Relaxed structures from a DFT study of Co on Ga's site at the threading edge (a-type) dislocation in GaN (P63mc)

They can include metastable forms and reference structures, such as a clean host or a free molecule. Learned potentials proposed many of the starting structures, and made any amorphous part.

The defect in the perfect supercell (CoGa335N336, charge +2, net moment 4.4 μB), relaxed in r2SCAN:
672
Lattice="17.5099 -19.2996 0 20.6935 19.2996 0 0 0 10.3674" pbc="T T T"
Co 17.51 -17.462 -0.001
Ga 15.899 -14.699 0.006
Ga 19.121 -14.699 0.006
Ga 1.587 -0.939 0.007
Ga 4.778 -0.921 -0.001
Ga 36.617 -0.939 0.007
Ga 3.199 1.853 0.007
Ga 35.005 1.853 0.006
N 17.51 -17.462 1.904
N 11.144 -11.948 1.948
N 14.327 -11.949 1.948
N 20.693 -11.948 1.949
N 23.876 -11.947 1.948
N 9.552 -9.19 1.947
N 12.735 -9.191 1.947
N 15.918 -9.19 1.948
N 19.101 -9.19 1.948
N 22.285 -9.19 1.947
N 25.468 -9.19 1.947
N 7.959 -6.433 1.947
N 11.143 -6.433 1.947
N 14.326 -6.433 1.947
N 17.51 -6.433 1.947
N 20.694 -6.433 1.947
N 23.877 -6.433 1.946
N 27.061 -6.433 1.946
N 30.245 -6.433 1.947
N 6.366 -3.676 1.948
N 9.55 -3.676 1.947
N 12.734 -3.676 1.947
N 15.918 -3.675 1.946
N 19.102 -3.675 1.946
N 22.286 -3.676 1.946
N 25.47 -3.676 1.946
N 28.654 -3.676 1.947
N 31.838 -3.676 1.948
N 7.957 -0.918 1.948
N 11.141 -0.918 1.947
N 14.325 -0.919 1.946
N 17.51 -0.919 1.946
N 20.694 -0.919 1.946
N 23.878 -0.919 1.946
N 27.063 -0.919 1.946
N 30.246 -0.919 1.948
N 6.365 1.839 1.949
N 9.549 1.839 1.948
N 12.733 1.838 1.947
N 15.917 1.838 1.946
N 19.102 1.838 1.946
N 22.286 1.838 1.946
N 25.471 1.838 1.946
N 28.655 1.838 1.947
N 31.839 1.839 1.948
N 7.957 4.595 1.948
N 11.141 4.595 1.947
N 14.325 4.595 1.946
N 17.51 4.595 1.946
N 20.694 4.595 1.946
N 23.878 4.595 1.946
N 27.063 4.595 1.946
N 30.246 4.595 1.948
N 33.43 4.595 1.95
N 9.55 7.352 1.947
N 12.734 7.352 1.947
N 15.918 7.352 1.946
N 19.102 7.351 1.946
N 22.286 7.351 1.946
N 25.47 7.352 1.946
N 28.654 7.352 1.947
N 11.143 10.109 1.947
N 14.327 10.109 1.947
N 17.51 10.109 1.947
N 20.694 10.109 1.947
N 23.878 10.109 1.947
N 27.061 10.11 1.947
N 15.919 12.867 1.947
N 19.102 12.866 1.948
N 22.285 12.866 1.948
N 25.468 12.867 1.947
N 17.512 15.624 1.949
N 23.876 15.625 1.949
N 15.918 -14.705 1.95
N 19.102 -14.705 1.95
N 22.283 -14.705 1.95
N 17.51 -11.948 1.95
N 1.59 -0.92 1.951
N 4.774 -0.918 1.951
N 33.43 -0.919 1.95
N 36.613 -0.92 1.951
N 3.183 1.839 1.951
N 35.021 1.839 1.95
N 20.694 15.624 1.95
Ga 14.321 -15.62 2.595
Ga 17.51 -15.599 2.586
Ga 20.699 -15.619 2.595
Ga 12.732 -12.863 2.588
Ga 15.917 -12.856 2.591
Ga 19.103 -12.856 2.591
Ga 22.288 -12.863 2.589
Ga 11.142 -10.107 2.586
Ga 14.326 -10.105 2.587
Ga 17.51 -10.104 2.588
Ga 20.694 -10.105 2.587
Ga 23.878 -10.107 2.586
Ga 27.061 -10.108 2.586
Ga 9.551 -7.352 2.586
Ga 12.734 -7.35 2.586
Ga 22.286 -7.35 2.586
Ga 25.469 -7.351 2.586
Ga 28.653 -7.352 2.586
Ga 15.918 -7.349 2.586
Ga 19.102 -7.349 2.586
Ga 4.777 -4.598 2.587
Ga 7.96 -4.596 2.586
Ga 11.143 -4.595 2.586
Ga 14.326 -4.593 2.586
Ga 17.51 -4.593 2.585
Ga 20.694 -4.593 2.585
Ga 23.878 -4.594 2.585
Ga 27.061 -4.595 2.585
Ga 30.244 -4.596 2.586
Ga 3.191 -1.844 2.592
Ga 6.371 -1.84 2.588
Ga 9.552 -1.838 2.587
Ga 12.734 -1.837 2.586
Ga 15.918 -1.837 2.585
Ga 19.102 -1.837 2.585
Ga 22.286 -1.837 2.585
Ga 25.47 -1.838 2.585
Ga 28.652 -1.839 2.586
Ga 31.833 -1.841 2.588
Ga 35.013 -1.845 2.592
Ga 1.613 0.906 2.587
Ga 4.784 0.916 2.592
Ga 7.961 0.918 2.588
Ga 11.142 0.92 2.586
Ga 14.326 0.92 2.586
Ga 17.51 0.92 2.585
Ga 20.694 0.92 2.585
Ga 23.878 0.92 2.585
Ga 27.061 0.919 2.586
Ga 30.242 0.918 2.587
Ga 33.42 0.915 2.592
Ga 36.59 0.906 2.587
Ga 6.37 3.678 2.589
Ga 9.552 3.677 2.587
Ga 12.734 3.677 2.586
Ga 15.918 3.677 2.585
Ga 19.102 3.677 2.585
Ga 22.286 3.676 2.585
Ga 25.469 3.676 2.585
Ga 28.652 3.676 2.586
Ga 31.833 3.677 2.588
Ga 7.96 6.435 2.587
Ga 11.143 6.434 2.586
Ga 14.326 6.434 2.585
Ga 17.51 6.433 2.585
Ga 20.694 6.433 2.585
Ga 23.878 6.433 2.585
Ga 27.061 6.433 2.585
Ga 30.243 6.435 2.586
Ga 12.735 9.191 2.585
Ga 15.918 9.19 2.585
Ga 19.102 9.189 2.586
Ga 22.286 9.189 2.585
Ga 25.469 9.19 2.585
Ga 28.652 9.191 2.586
Ga 14.326 11.947 2.586
Ga 17.51 11.945 2.586
Ga 20.694 11.945 2.587
Ga 23.878 11.945 2.586
Ga 27.061 11.947 2.586
Ga 15.917 14.702 2.587
Ga 19.101 14.7 2.589
Ga 22.287 14.7 2.589
Ga 20.694 17.454 2.595
N 14.328 -15.624 4.545
N 17.51 -15.627 4.533
N 20.693 -15.624 4.546
N 12.736 -12.867 4.541
N 15.919 -12.868 4.543
N 19.101 -12.868 4.543
N 22.284 -12.866 4.541
N 11.143 -10.109 4.539
N 14.327 -10.11 4.54
N 17.51 -10.11 4.54
N 20.693 -10.11 4.54
N 23.876 -10.109 4.539
N 27.06 -10.109 4.539
N 9.551 -7.352 4.539
N 12.735 -7.352 4.539
N 15.918 -7.352 4.539
N 19.101 -7.352 4.539
N 22.285 -7.352 4.539
N 25.469 -7.352 4.538
N 28.653 -7.352 4.538
N 4.774 -4.595 4.54
N 7.958 -4.595 4.539
N 11.142 -4.595 4.539
N 14.326 -4.595 4.538
N 17.51 -4.594 4.538
N 20.694 -4.595 4.538
N 23.878 -4.595 4.538
N 27.062 -4.595 4.538
N 30.246 -4.595 4.539
N 3.182 -1.837 4.543
N 6.366 -1.838 4.541
N 9.549 -1.838 4.539
N 12.733 -1.838 4.539
N 15.918 -1.837 4.538
N 19.102 -1.837 4.538
N 22.286 -1.838 4.538
N 25.47 -1.838 4.538
N 28.654 -1.838 4.539
N 31.838 -1.838 4.54
N 35.022 -1.837 4.543
N 1.589 0.92 4.533
N 4.773 0.919 4.543
N 7.957 0.919 4.54
N 11.141 0.919 4.539
N 14.325 0.919 4.538
N 17.509 0.919 4.538
N 20.694 0.919 4.538
N 23.879 0.919 4.538
N 27.063 0.919 4.538
N 30.247 0.919 4.54
N 33.431 0.919 4.543
N 36.615 0.92 4.533
N 6.366 3.676 4.541
N 9.549 3.676 4.54
N 12.733 3.676 4.539
N 15.917 3.676 4.538
N 19.102 3.676 4.538
N 22.286 3.676 4.538
N 25.47 3.676 4.538
N 28.654 3.676 4.539
N 31.838 3.676 4.541
N 7.958 6.433 4.54
N 11.142 6.433 4.539
N 14.326 6.433 4.538
N 17.51 6.433 4.538
N 20.694 6.433 4.538
N 23.878 6.433 4.538
N 27.062 6.433 4.538
N 30.246 6.433 4.539
N 12.734 9.19 4.538
N 15.918 9.19 4.538
N 19.102 9.189 4.538
N 22.286 9.19 4.538
N 25.47 9.19 4.538
N 28.653 9.19 4.539
N 14.327 11.947 4.539
N 17.51 11.947 4.539
N 20.694 11.947 4.54
N 23.877 11.947 4.539
N 27.061 11.947 4.539
N 15.92 14.705 4.54
N 19.102 14.704 4.541
N 22.285 14.704 4.541
N 20.694 17.461 4.546
Ga 17.51 -17.462 5.169
Ga 15.915 -14.701 5.179
Ga 19.105 -14.701 5.179
Ga 22.29 -14.701 5.181
Ga 11.141 -11.946 5.178
Ga 14.324 -11.944 5.18
Ga 17.51 -11.943 5.181
Ga 20.696 -11.944 5.18
Ga 23.879 -11.945 5.179
Ga 9.551 -9.19 5.178
Ga 12.734 -9.189 5.178
Ga 15.918 -9.188 5.178
Ga 19.102 -9.188 5.178
Ga 22.286 -9.189 5.178
Ga 25.469 -9.19 5.178
Ga 7.96 -6.434 5.178
Ga 11.143 -6.433 5.178
Ga 14.326 -6.432 5.178
Ga 17.51 -6.432 5.178
Ga 20.694 -6.432 5.177
Ga 23.877 -6.433 5.177
Ga 27.061 -6.434 5.177
Ga 30.244 -6.435 5.178
Ga 6.368 -3.678 5.179
Ga 9.551 -3.677 5.178
Ga 12.734 -3.676 5.177
Ga 15.918 -3.676 5.177
Ga 19.102 -3.676 5.177
Ga 22.286 -3.676 5.177
Ga 25.469 -3.677 5.177
Ga 28.653 -3.677 5.178
Ga 31.836 -3.678 5.179
Ga 1.593 -0.924 5.179
Ga 4.778 -0.921 5.181
Ga 7.96 -0.92 5.179
Ga 11.143 -0.919 5.178
Ga 14.326 -0.919 5.177
Ga 17.51 -0.919 5.177
Ga 20.694 -0.919 5.177
Ga 23.878 -0.92 5.177
Ga 27.061 -0.92 5.177
Ga 30.244 -0.92 5.179
Ga 33.425 -0.922 5.181
Ga 36.611 -0.924 5.179
Ga 3.187 1.839 5.179
Ga 6.37 1.839 5.181
Ga 9.551 1.838 5.178
Ga 12.734 1.838 5.178
Ga 15.918 1.837 5.177
Ga 19.102 1.837 5.177
Ga 22.286 1.837 5.177
Ga 25.47 1.837 5.177
Ga 28.652 1.838 5.178
Ga 31.834 1.839 5.18
Ga 35.017 1.839 5.179
Ga 7.961 4.596 5.179
Ga 11.143 4.595 5.178
Ga 14.326 4.594 5.177
Ga 17.51 4.594 5.177
Ga 20.694 4.594 5.177
Ga 23.878 4.594 5.177
Ga 27.061 4.595 5.177
Ga 30.243 4.596 5.178
Ga 33.423 4.598 5.18
Ga 9.551 7.353 5.178
Ga 12.734 7.352 5.177
Ga 15.918 7.351 5.177
Ga 19.102 7.35 5.177
Ga 22.286 7.35 5.177
Ga 25.47 7.351 5.177
Ga 28.652 7.352 5.178
Ga 11.143 10.109 5.177
Ga 14.326 10.108 5.177
Ga 17.51 10.107 5.178
Ga 20.694 10.106 5.178
Ga 23.878 10.107 5.178
Ga 27.061 10.108 5.177
Ga 15.918 12.864 5.178
Ga 19.102 12.862 5.179
Ga 22.286 12.862 5.179
Ga 25.47 12.864 5.178
Ga 17.51 15.619 5.18
Ga 20.694 15.616 5.181
Ga 23.878 15.619 5.181
N 17.51 -17.461 7.125
N 15.922 -14.708 7.138
N 19.098 -14.708 7.138
N 22.284 -14.705 7.134
N 11.144 -11.948 7.132
N 14.328 -11.949 7.133
N 17.51 -11.948 7.134
N 20.692 -11.949 7.133
N 23.876 -11.947 7.132
N 9.552 -9.19 7.131
N 12.735 -9.191 7.131
N 15.918 -9.19 7.132
N 19.101 -9.19 7.132
N 22.284 -9.191 7.131
N 25.468 -9.19 7.131
N 7.959 -6.433 7.131
N 11.143 -6.433 7.131
N 14.326 -6.433 7.13
N 17.51 -6.433 7.131
N 20.693 -6.433 7.13
N 23.877 -6.433 7.13
N 27.061 -6.433 7.13
N 30.245 -6.433 7.131
N 6.366 -3.675 7.132
N 9.55 -3.676 7.131
N 12.734 -3.676 7.13
N 15.918 -3.675 7.13
N 19.102 -3.675 7.13
N 22.286 -3.676 7.13
N 25.47 -3.676 7.13
N 28.654 -3.676 7.131
N 31.838 -3.676 7.132
N 1.59 -0.914 7.138
N 4.774 -0.918 7.134
N 7.957 -0.919 7.132
N 11.141 -0.919 7.131
N 14.325 -0.919 7.13
N 17.51 -0.919 7.13
N 20.694 -0.919 7.13
N 23.878 -0.919 7.13
N 27.063 -0.919 7.13
N 30.247 -0.919 7.132
N 33.43 -0.918 7.134
N 36.614 -0.914 7.138
N 3.178 1.837 7.138
N 6.364 1.838 7.134
N 9.548 1.838 7.132
N 12.733 1.838 7.13
N 15.917 1.838 7.13
N 19.102 1.838 7.13
N 22.286 1.838 7.13
N 25.471 1.838 7.13
N 28.655 1.838 7.131
N 31.84 1.838 7.133
N 35.025 1.837 7.138
N 7.957 4.595 7.132
N 11.141 4.595 7.131
N 14.325 4.595 7.13
N 17.51 4.595 7.13
N 20.694 4.595 7.13
N 23.878 4.595 7.13
N 27.063 4.595 7.13
N 30.246 4.595 7.132
N 33.43 4.595 7.133
N 9.55 7.352 7.131
N 12.734 7.352 7.13
N 15.918 7.352 7.13
N 19.102 7.351 7.13
N 22.286 7.352 7.13
N 25.47 7.352 7.13
N 28.654 7.352 7.13
N 11.143 10.109 7.13
N 14.327 10.109 7.13
N 17.51 10.109 7.13
N 20.694 10.109 7.131
N 23.877 10.109 7.13
N 27.061 10.11 7.13
N 15.919 12.867 7.131
N 19.102 12.867 7.132
N 22.285 12.867 7.132
N 25.468 12.867 7.132
N 17.512 15.626 7.134
N 20.694 15.624 7.134
N 23.876 15.626 7.134
Ga 14.322 -15.62 7.769
Ga 17.51 -15.626 7.753
Ga 20.698 -15.62 7.769
Ga 12.733 -12.863 7.771
Ga 15.919 -12.862 7.77
Ga 19.101 -12.861 7.77
Ga 22.287 -12.863 7.771
Ga 11.142 -10.108 7.77
Ga 14.326 -10.106 7.77
Ga 17.51 -10.105 7.771
Ga 20.693 -10.106 7.77
Ga 23.878 -10.107 7.77
Ga 27.061 -10.108 7.769
Ga 9.551 -7.352 7.769
Ga 12.734 -7.351 7.769
Ga 22.285 -7.35 7.769
Ga 25.469 -7.351 7.769
Ga 28.653 -7.352 7.769
Ga 15.918 -7.349 7.769
Ga 19.102 -7.349 7.769
Ga 4.777 -4.596 7.77
Ga 7.96 -4.596 7.77
Ga 11.143 -4.595 7.769
Ga 14.326 -4.594 7.769
Ga 17.51 -4.593 7.769
Ga 20.694 -4.593 7.769
Ga 23.878 -4.594 7.769
Ga 27.061 -4.595 7.769
Ga 30.244 -4.596 7.769
Ga 3.187 -1.84 7.771
Ga 6.369 -1.84 7.771
Ga 9.551 -1.838 7.77
Ga 12.734 -1.837 7.769
Ga 15.918 -1.837 7.769
Ga 19.102 -1.837 7.769
Ga 22.286 -1.837 7.769
Ga 25.47 -1.838 7.769
Ga 28.652 -1.838 7.769
Ga 31.834 -1.84 7.771
Ga 35.017 -1.84 7.77
Ga 1.589 0.921 7.754
Ga 4.778 0.917 7.771
Ga 7.96 0.919 7.77
Ga 11.142 0.919 7.77
Ga 14.325 0.92 7.769
Ga 17.51 0.92 7.769
Ga 20.694 0.92 7.769
Ga 23.878 0.92 7.769
Ga 27.061 0.919 7.769
Ga 30.244 0.918 7.77
Ga 33.426 0.917 7.77
Ga 36.615 0.921 7.754
Ga 6.37 3.677 7.771
Ga 9.552 3.677 7.77
Ga 12.734 3.677 7.769
Ga 15.918 3.677 7.769
Ga 19.102 3.677 7.769
Ga 22.286 3.676 7.769
Ga 25.47 3.676 7.769
Ga 28.652 3.676 7.769
Ga 31.834 3.677 7.771
Ga 7.96 6.435 7.77
Ga 11.143 6.434 7.769
Ga 14.326 6.434 7.769
Ga 17.51 6.433 7.769
Ga 20.694 6.433 7.769
Ga 23.878 6.433 7.769
Ga 27.061 6.433 7.769
Ga 30.244 6.434 7.77
Ga 12.735 9.191 7.769
Ga 15.918 9.19 7.769
Ga 19.102 9.189 7.769
Ga 22.286 9.189 7.769
Ga 25.469 9.19 7.769
Ga 28.652 9.191 7.769
Ga 14.326 11.947 7.769
Ga 17.51 11.945 7.77
Ga 20.694 11.945 7.77
Ga 23.878 11.946 7.77
Ga 27.061 11.947 7.769
Ga 15.917 14.703 7.77
Ga 19.101 14.701 7.771
Ga 22.286 14.701 7.771
Ga 20.694 17.455 7.77
N 17.51 -15.658 9.738
N 14.328 -15.624 9.723
N 20.692 -15.624 9.724
N 12.737 -12.868 9.724
N 15.923 -12.876 9.725
N 19.097 -12.876 9.725
N 22.283 -12.867 9.724
N 11.144 -10.11 9.723
N 14.329 -10.113 9.723
N 17.51 -10.113 9.724
N 20.691 -10.112 9.723
N 23.876 -10.11 9.723
N 27.06 -10.109 9.722
N 9.551 -7.352 9.722
N 12.735 -7.353 9.722
N 15.918 -7.353 9.723
N 19.101 -7.353 9.723
N 22.284 -7.353 9.722
N 25.469 -7.352 9.722
N 28.653 -7.352 9.722
N 4.773 -4.592 9.724
N 7.958 -4.594 9.723
N 11.142 -4.595 9.722
N 14.326 -4.595 9.722
N 17.51 -4.595 9.722
N 20.694 -4.595 9.722
N 23.878 -4.595 9.722
N 27.062 -4.595 9.722
N 30.246 -4.595 9.723
N 3.178 -1.83 9.726
N 6.364 -1.837 9.725
N 9.549 -1.838 9.723
N 12.733 -1.838 9.722
N 15.917 -1.837 9.722
N 19.102 -1.837 9.722
N 22.286 -1.838 9.722
N 25.471 -1.838 9.722
N 28.655 -1.838 9.723
N 31.84 -1.837 9.724
N 35.026 -1.83 9.725
N 1.562 0.936 9.739
N 4.765 0.919 9.726
N 7.954 0.919 9.724
N 11.14 0.919 9.723
N 14.325 0.919 9.722
N 17.509 0.919 9.722
N 20.694 0.919 9.722
N 23.879 0.919 9.722
N 27.064 0.919 9.722
N 30.25 0.918 9.723
N 33.439 0.919 9.725
N 36.642 0.936 9.739
N 6.365 3.675 9.725
N 9.549 3.676 9.723
N 12.733 3.676 9.722
N 15.917 3.676 9.722
N 19.102 3.676 9.722
N 22.286 3.676 9.722
N 25.471 3.676 9.722
N 28.655 3.675 9.723
N 31.839 3.675 9.724
N 7.957 6.433 9.723
N 11.142 6.433 9.722
N 14.326 6.433 9.722
N 17.51 6.433 9.722
N 20.694 6.433 9.722
N 23.878 6.433 9.722
N 27.062 6.433 9.722
N 30.246 6.433 9.723
N 12.734 9.19 9.722
N 15.918 9.19 9.722
N 19.102 9.19 9.722
N 22.286 9.19 9.722
N 25.47 9.19 9.722
N 28.653 9.19 9.722
N 14.327 11.948 9.722
N 17.511 11.947 9.723
N 20.694 11.947 9.723
N 23.877 11.948 9.723
N 27.06 11.948 9.723
N 15.921 14.707 9.723
N 19.102 14.705 9.724
N 22.285 14.705 9.725
N 20.694 17.462 9.724
Ga 22.294 -14.699 10.365
Ga 11.141 -11.945 10.362
Ga 14.324 -11.945 10.364
Ga 17.51 -11.944 10.366
Ga 20.696 -11.945 10.364
Ga 23.879 -11.945 10.362
Ga 9.551 -9.19 10.361
Ga 12.735 -9.19 10.362
Ga 15.918 -9.188 10.362
Ga 19.102 -9.188 10.362
Ga 22.285 -9.189 10.362
Ga 25.469 -9.19 10.361
Ga 7.96 -6.434 10.361
Ga 11.143 -6.433 10.361
Ga 14.326 -6.432 10.361
Ga 17.51 -6.432 10.361
Ga 20.693 -6.432 10.361
Ga 23.877 -6.433 10.361
Ga 27.061 -6.434 10.361
Ga 30.244 -6.434 10.361
Ga 6.368 -3.677 10.363
Ga 9.551 -3.677 10.362
Ga 12.734 -3.676 10.361
Ga 15.918 -3.676 10.361
Ga 19.102 -3.676 10.361
Ga 22.285 -3.676 10.361
Ga 25.469 -3.677 10.361
Ga 28.653 -3.677 10.361
Ga 31.836 -3.678 10.363
Ga 7.96 -0.92 10.363
Ga 11.142 -0.919 10.362
Ga 14.326 -0.919 10.361
Ga 17.51 -0.919 10.361
Ga 20.694 -0.919 10.36
Ga 23.878 -0.92 10.361
Ga 27.061 -0.92 10.361
Ga 30.244 -0.92 10.362
Ga 33.426 -0.921 10.366
Ga 6.37 1.84 10.364
Ga 9.55 1.838 10.362
Ga 12.733 1.838 10.361
Ga 15.918 1.837 10.361
Ga 19.102 1.837 10.361
Ga 22.286 1.837 10.36
Ga 25.47 1.837 10.361
Ga 28.653 1.838 10.362
Ga 31.834 1.839 10.364
Ga 7.961 4.596 10.363
Ga 11.143 4.595 10.361
Ga 14.326 4.594 10.361
Ga 17.51 4.594 10.361
Ga 20.694 4.594 10.361
Ga 23.878 4.594 10.361
Ga 27.061 4.595 10.361
Ga 30.242 4.596 10.362
Ga 33.42 4.6 10.365
Ga 9.551 7.353 10.361
Ga 12.734 7.352 10.361
Ga 15.918 7.351 10.361
Ga 19.102 7.35 10.361
Ga 22.286 7.351 10.361
Ga 25.47 7.351 10.361
Ga 28.652 7.353 10.361
Ga 11.143 10.109 10.361
Ga 14.326 10.108 10.361
Ga 17.51 10.107 10.361
Ga 20.694 10.107 10.361
Ga 23.878 10.107 10.361
Ga 27.061 10.109 10.361
Ga 15.918 12.865 10.362
Ga 19.102 12.862 10.362
Ga 22.286 12.862 10.363
Ga 25.469 12.865 10.362
Ga 17.511 15.619 10.364
Ga 20.694 15.613 10.365
Ga 23.877 15.62 10.364
